BEEF-vdW on rev-vdW-DF2 geometries run on bare monoclinic ZrO2(-111), ordered monolayer of the phosphonic acid C12H24F3O3P (R-PO(OH)2 → RPO3H* + H*, R = 12,12,12-trifluorododecyl, H* on a surface anion) (remark: not checked against measurements; a small difference, which magnifies errors; at one density or more, a proton has passed between the heads, so the equation gives their average form; at one density or more, protons moved, so the layer isn't quite the equation's product) finished: energy change per molecule added on taking the packing density from 2.25 to 4.51 per nm² (negative if energy is released) = -1.3 eV
r2SCAN on HSE06 geometries run on C (Fd-3m), Ge on C's site next to O on C's site, charge +1, spin 1/2, about Cs symmetry, nucleus: C with 4 C at 1.53 to 1.55 Å, 2.33 Å from the atom with the most spin (remark: in a test radical the isotropic part was over 25% off the all-electron value) finished: isotropic HFCC for ¹³C = 31.5 MHz, dipolar ¹³C hyperfine coupling constant T (A∥ = a_iso + 2T) = 3.75 MHz
rev-vdW-DF2 run on H transfer to the surface (SiH2Cl2* → SiHCl2* + H*) on the Si-terminated TaSi2(10-12) slab with a preadsorbed I layer of 6.5 atoms nm⁻², 1.53 nm² cell (remark: not checked against measurements; the surface itself rearranges; an adsorbed state may be short-lived; it may split as it lands; the layer rearranges into a higher form than its reference, and a lower one may exist; the search may have missed a lower arrangement of the layer) finished: ΔE_rxn (species adsorbed separately) = 0.74 eV
ωB97M-V//ωB97X-D3(BJ) run on gas-phase dissociation LaCp2(SH)⁻ → LaCp(SH)⁻ + Cp (remark: not checked against measurements) finished: reaction energy for dissociation at 0 K = 4.28 eV
ωB97M-V/SMD//B3LYP-D4 run on Si–N bond cleavage in SiF3-N(CH3)SiH3 (a cluster model of SiCN) by F⁻ in aqueous solution, 3 further explicit waters, etchant at 1 mol/L, associative path (remark: this method missed its lab check) finished: electronic energy of the fourth transition state (Si–N bond breaking) with respect to the isolated reactants = -114.8 kJ mol⁻¹, electronic energy of the post-reaction complex with respect to the separated reactants = -130.9 kJ mol⁻¹
r2SCAN+rVV10 run on hexacoordinate site on the (100) face of ScF3, top Sc atom (originally bonded to 6 F) carrying 1 Br (the surface has 1 F fewer), 1.62 nm² cell finished: Bader charge q of the scandium atom = 2.23 e, displacement of the Sc atom away from the surface = -0.29 Å, shortest bond length between the Sc atom and the surface = 2.02 Å, remaining surface coordination of the Sc atom, ligands excluded = 5
HSE06 run on monoclinic HfO2 (P21/c, no. 14), In–Zr complex (In(Hf)–Zr(Hf)), charge +1, spin 1, about C1 symmetry finished: net unpaired spin on all hafnium atoms combined = -0.05 electrons, net unpaired spin on all indium atoms combined = 0.00 electrons, net unpaired spin on all oxygen atoms combined = 2.07 electrons, net unpaired spin on all zirconium atoms combined = -0.02 electrons
transition-state theory with Eckart tunneling on ωB97M-V//ωB97X-D3(BJ) run on the gas-phase protolysis Si(CH3)4 + HBr → SiBr(CH3)3 + CH4 (remark: this method missed its lab check on rates) finished: log10(k_∞/k_coll) at 100 °C = -22.6, log10(k_∞/k_coll) at 200 °C = -18.6, log10(k_∞/k_coll) at 300 °C = -15.9, log10(k_∞/k_coll) at 400 °C = -14.0